First-principles data

Compound; Space group; System; Method; Remark; Result
amorphous Al2O3 with 7.2 OH per nm²; -; "reaction [C4H9O3P]H* + Ru(EtCp)2 → [C4H9O3P]Ru(EtCp)* + EtCpH (Ru(EtCp)2 = bis(ethylcyclopentadienyl)ruthenium) at a full inhibitor layer of butylphosphonic acid (bound by BuPO3H2 + OH* → PC4H10O3* + H2O; 5.4 per nm²), less one molecule per cell,, 1.11 nm² cell"; r²SCAN+rVV10; "one patch of a glass that a learned potential made; the reference layer relaxed to a lower form; the slab has a lower form"; "partial charge of the reacting H atom at the transition state from Bader analysis 0.44 e; partial charge of the reacting Ru atom at the transition state from Bader analysis 0.81 e; partial charge of the reacting C atom at the transition state from Bader analysis -0.18 e"
gas-phase dissociation GaMe2Ph → GaMe2 + Ph; -; -; r²SCAN-D4//ωB97X-D3(BJ); not checked against measurements; D_0 3.46 eV
clean molybdenum (110) surface; -; "reaction Mo(NtBu)2(NMe2)2 → Mo(NtBu)2(NMe2)* + NMe2* (Mo(NtBu)2(NMe2)2 = bis(tert-butylimido)bis(dimethylamido)molybdenum) at a full inhibitor layer of 3-hexyne (bound by hexyne → C6H9* + ½ H2; 3.3 per nm²), simulation cell cross-section 1.54 nm²"; r²SCAN+rVV10; "not checked against measurements; from a constrained structure, not a true saddle"; "energy of the transition state with respect to the separated reactants 3.19 eV; reaction barrier from the adsorbed state 3.99 eV; E_TS(inhibited) − E_TS(uninhibited), each at its best site 7.84 eV"
tetragonal-phase Hf0.5Zr0.5O2 with space group P42/nmc; -; on a (011) polar-phase template at 0% epitaxial strain, in its own energetically favored orientation, one Hf16Zr16O64 quasirandom configuration; r²SCAN+rVV10; -; "Hf effective coordination number 6.4; mean bond length at Hf sites 2.135 angstrom; Zr effective coordination number 6.5; mean bond length at Zr sites 2.148 angstrom; O effective coordination number 3.2; mean bond length at O sites 2.141 angstrom"
Cu; #225; impurity-diffusion jump of one tantalum atom into a neighboring copper vacancy, d = 2.53 Å, Δ(x, y, z) = (0, 0.5, 0.5) in fractional coordinates; r2SCAN; "not checked against measurements; may depend on the cell's size"; migration barrier 0.55 eV
diamond cubic Si; Fd-3m; Au on Si's site, in its lowest form at each charge; r2SCAN; the spin is unsure; "lowest principal value of the elastic dipole tensor for q = -1, E_F = E_VBM (positive = expansive) -7.7 eV; elastic dipole tensor, middle principal component, q = -1, E_F at VBM, positive if the defect expands the lattice 5.7 eV; most positive principal value of the elastic dipole tensor for charge state -1, Fermi level pinned at the VBM (positive for an expansive defect) 5.7 eV"
reaction cyclo[C(CH3)(O)CHCHCHCH]* → (MeCp)* + O* on Rh(211); -; -; harmonic transition-state theory on rev-vdW-DF2; this method missed its lab check on barriers; "decadic logarithm of the forward rate coefficient in s⁻¹ at 200 °C 8.6; decadic logarithm of the forward rate coefficient in s⁻¹ at 300 °C 9.4; decadic logarithm of the forward rate coefficient in s⁻¹ at 400 °C 9.9; log10 of the reverse rate constant in s⁻¹ at 300 °C, per site at unit coverages 0.1"
near-interface V_N, Si3N4 on the polar faces of GaN; -; depth 4.0 Å in a-Si3N4 from interface 2 with the N face (000-1) of GaN, site with 3 Si neighbours, E_F = E_V(GaN), referenced to isolated N2 molecules; r2SCAN; "one site in one model; not checked against measurements"; "defect formation energy in charge state +2 -0.83 eV; defect formation energy in charge state +1 -0.12 eV; defect formation energy in charge state 0 2.92 eV"
wurtzite GaN with In on 33.3% of the cation sites; -; stress-free, one quasi-random Ga32In16N48 cell; r²SCAN+rVV10; -; "average AIM (Bader) charge of Ga 1.66 e; average AIM (Bader) charge of In 1.56 e; average AIM (Bader) charge of N -1.62 e"
free-standing monolayer 1H-MoS2 with a 21.8° tilt boundary of pentagons and heptagons, with Mo-Mo bonds; -; 120-atom periodic supercell; HSE06+rVV10 on r²SCAN+rVV10 geometries; the cell has a second, opposite boundary; "highest occupied molecular orbital (HOMO) energy with respect to vacuum -5.77 eV; LUMO energy relative to the vacuum level -5.17 eV"
extra Ru atom in borosilicate glass with four B to 15 Si; -; mean over the most stable site of each cell; PBEsol on r²SCAN geometries; "not checked against measurements; the glass is a bond-switching model; this method may prefer other sites; inside a band"; trap level E_t − E_v (3+/2+) -0.45 eV
single Zr atom on freestanding monolayer h-BN with one N vacancy; -; -; RPBE on r²SCAN+rVV10 geometries; "not checked against measurements; a trap on the path costs more to leave"; "energy barrier for penetration through the sheet from above, measured from the landing site 3.02 eV; E_b(bottom→top) through the sheet, referenced to the landing site 3.01 eV"
C; #227; Sb substitutional (SbC), charge state +1; HSE06; from a small supercell, whose images affect the defect strongly; diagonal element of the isotropic on-site force-constant matrix of Sb 62.2 eV/Å²
a-InGaO (In:Ga = 1:1); -; "O atom (bonded to 3 In and 1 Ga; 3.72 Å from the defect) at interstitial H (charge -1; as a hydroxyl; nearest metals Ga at 2.6 Å, In at 2.6 Å, In at 2.6 Å, In at 2.7 Å and In at 3.2 Å)"; LAK on r²SCAN geometries; "such values missed their lab check; a learned potential made the glass; it may ionize in a larger cell; metals trap two of the electrons, and in HSE06 such forms are almost never as stable as charge +1"; nuclear quadrupole coupling constant C_Q of ¹⁷O 2.12 MHz
polar orthorhombic (Pca21) HfO2 with Al on 6.25% of the cation sites and compensating vacancies on 1.56% of the O sites; -; stress-free, one quasi-random Hf30Al2O63 cell, uniform polarization reversal through the tetragonal structure; r2SCAN; "not checked against measurements; the tetragonal structure is distorted"; "transition-state energy for polarization switching, relative to the initial polar state 55.8 meV per formula unit; energy of the switched state relative to the initial state, with the dopant sites unchanged 36.4 meV per formula unit; ferroelectric polarization P_s along c, half of the total reversal 2P_s 41.9 μC cm⁻²"
isolated neutral Al–Au diatomic system; -; unrestricted formalism, lowest electronic state obtained; scalar-relativistic r²SCAN; spin-contaminated, so the true ground state's may differ; net unpaired electron count at an internuclear distance of 1 Å 2